* NiIr2Se4 (#12), -1.6% uniaxial strain along [001]: PBEsol+DMFT largest paramagnetic-state d-shell local moment at long times 0.447 μ_B, largest unscreened (instantaneous) d-shell local moment 1.045 μ_B, quasiparticle mass renormalization 1.681
* Co3Pd (#187): PBEsol+DMFT largest paramagnetic-state d-shell local moment at long times 1.074 μ_B, largest unscreened (instantaneous) d-shell local moment 1.708 μ_B, quasiparticle mass renormalization 2.630